First-principles data

BaSrAgSbO₆ (I-4, #82) was studied in r2SCAN meta-GGA, where its B_0 equals 119 GPa. Within GGA-PBEsol, Sr₂SbBr (I4₁/amd, #141) is found to have a B_0 of 28 GPa. Within PET-OMAD-S+D3(BJ) (machine-learned potential), La₂P₂SeS (Pnma, #62) is found to have a B_0 of 56 GPa. Ba₃In₂Ge₄ (C2/m, #12) was studied in PET-OMat-S (machine-learned potential), where its B_0 equals 36 GPa. Be₃Mn₄Si₃O₁₂S (P-43n, #218) was studied in r2SCAN meta-GGA (remark: not the ground state), where its B_0 equals 126 GPa. When Be3Mn4Si3O12S (P-43n) is measured, the bulk modulus is 111 GPa (helvite, single crystal, single-crystal compression). VCoNi₂Si₅ (Imm2, #44) was studied in PET-OMat-S (machine-learned potential), where its B_0 equals 154 GPa. CaY₂O₂ (I4/mmm, #139) was studied in SevenNet-0 (machine-learned potential) (remark: doubtful: it relaxed to a cell whose proportions differ from the given one's by over 8%), where its B_0 equals 45 GPa. Ba2SrCaTe4 (P2/m) was studied in GGA-PBEsol, where its B_0 equals 35 GPa. Within PET-MAD-S 1.6 (machine-learned potential), ordered AlSb₀.₅P₀.₅ (P-4m2, #115) is found to have a B_0 of 63 GPa. Within PET-MAD-S 1.6 (machine-learned potential), In3Ga2As3Sb2 (Imm2) is found to have a B_0 of 52 GPa. Within HSE06 hybrid DFT, Gd2S3-type Sc₂O₃ is found to have a B_0 of 171 GPa. Experimentally, Sc2O3 (Ia-3) has a bulk modulus of 154 GPa. Within GGA-PBEsol, HfTiNbPd (P4mm, #99) is found to have a B_0 of 154 GPa. Pt₇Ga₂Sn (I4/mmm, #139) was studied in PET-MAD-S 1.6 (machine-learned potential), where its B_0 equals 180 GPa. Ag₇CuAu (Cm, #8) was studied in GGA-PBEsol, where its B_0 equals 127 GPa. TiMo₁₁ (Cmmm, #65) was studied in EAM (force field), where its B_0 equals 244 GPa. Within HSE12, TiNi₂Si₂ (I4/mmm, #139) is found to have a B_0 of 188 GPa. ScMnPb (P4/nmm) was studied in MACE-MPA-0 (machine-learned potential), where its B_0 equals 60 GPa. FeCoNi₃ (I4mm, #107) was studied in MEAM (force field), where its B_0 equals 191 GPa. Within r2SCAN meta-GGA, Co₆BPb₂ (Fm-3m, #225) is found to have a B_0 of 129 GPa. Within MACE-MPA-0 (machine-learned potential), ZrHg (P4/mmm) is found to have a B_0 of 98 GPa. Zr6In2N (Fm-3m) was studied in PET-OMAD-S (machine-learned potential), where its B_0 equals 114 GPa. Mo8Rh4Al3Ni (I4/mmm) was studied in GGA-PBEsol, where its B_0 equals 239 GPa. InGa₄AlN₃As₃ (P3, #143) was studied in PET-OMAD-S (machine-learned potential), where its B_0 equals 96 GPa. TiV₅W₆ (Immm, #71) was studied in PET-OMAD-S (machine-learned potential), where its B_0 equals 226 GPa.